formula	space group	case	theory	remark	result
VNb4O12	P1	Ti substituting for Nb (site 2 of 4), 1 in 8	MS-B86bl	doubtful	theoretical maximum gap around the Fermi energy 1.573 eV
TiRb2F5 (010)	Immm, orthorhombic	6.3 Å slab	r2SCAN+D3(BJ)-ATM	-	max. atomic spin moment ms 0.761 μB
Sc2RhZn	Fm-3m	(110) surface, 11.5 Å film	HSE06	-	theoretical Eg 0.00 eV
NbSc2NaN4	Fmm2, orthorhombic	-	HSE06	-	volume per atom 11.5 Å^3/atom
Nb2RuCo3	P63/mmc	-	PBEsol	-	volume per atom 13.0 Å^3/atom
ordered Cd0.8Hg0.2S0.8Se0.2 (010)	Imm2, orthorhombic	6.3 Å slab	PBEsol	-	CBM depth below vacuum 4.27 eV
CuNiLaCa (110)	Amm2, orthorhombic	8.5 Å slab	optPBE-vdW	-	E_vac − EF 3.15 eV
In2S2Te	I4_1md, tetragonal	Br_S defect, on 1 of 12 sublattice sites	r2SCAN+D3(BJ)-ATM	doubtful: it includes the strain energy of another functional's geometry	substitutional energy 1.03 eV
Ni2PtSi3	R3m, rhombohedral	Sn_Si defect (site 1 of 3), on 1 of 12 sublattice sites	optB88-vdW	-	N(E) within ~0.4 eV of EF 0.403 states/eV per atom
AlZr2HfC	Cmc2_1, orthorhombic	-	HSE06	doubtful: it includes the strain energy of another functional's geometry	E_f -0.71 eV per atom
PtVHf2	P4/mmm, tetragonal	-	PBEsol	-	theoretical Eg 0.00 eV
ZnWNb14	P4/mmm, tetragonal	-	r2SCAN+SOC	-	N(E) within ~0.4 eV of EF 1.031 states/eV per atom